Calculated properties

crystal; symmetry; case; functional; result
silver hexachlororhenate; R3̄, rhombohedral; (101̄4) face; r2SCAN+rVV10; surface energy 0.3 J/m²
Zr₅O₂N₅; C2/m, monoclinic; -; DFT-r2SCAN; phonon-limited resistivity at 300 K 58 μΩ cm
ZnCdS₂; P4̄m2, tetragonal; -; DFT-HSE06; computed band gap 2.5 eV
TiLi₂N₂; P3̄m1, trigonal; -; DFT-r2SCAN; bulk modulus 136 GPa
CrSnSbO6; P42nm; -; r2SCAN+U; formation energy -2.0 eV per atom
Mg₂Ge₂As₃P; C2, monoclinic; -; perturbation theory (r2SCAN); electronic permittivity, as AMSET was given it 9.6
La3BiTe2; Cmmm; (110) surface; DFT-r2SCAN; work function 2.7 eV
InGe₃C₃N; Pm, monoclinic; (010) face; DFT-r2SCAN; ionization energy 4.8 eV
Zr3GaC; Cmcm; -; DFT-r2SCAN; phonon-limited resistivity at 300 K along the best direction 21.53 μΩ cm
MgAg₂GeO₄; Pc, monoclinic; temperature: 300; DFT-r2SCAN; "lattice thermal conductivity in its best direction at 300 K by the Boltzmann equation in r2SCAN 0.81 W/(m K); mean lattice thermal conductivity with one isotope of each element at 300 K by the Boltzmann equation in r2SCAN 0.75 W/(m K); share of the heat-carrying phonons' scattering that is by four-phonon collisions at 300 K by the Boltzmann equation in r2SCAN 29.7 %; free path beyond which half of the heat is carried at 300 K by the Boltzmann equation in r2SCAN 1.2 nm; lattice thermal conductivity along a at 300 K by the Boltzmann equation in r2SCAN 0.81 W/(m K); lattice thermal conductivity along b at 300 K by the Boltzmann equation in r2SCAN 0.66 W/(m K)"
InSiAs; Imm2, orthorhombic; -; r2SCAN+rVV10; computed least direct gap 0.92 eV
SbB₃O₆; C2, monoclinic; (201̄) face; r2SCAN+rVV10; surface energy 0.8 J/m²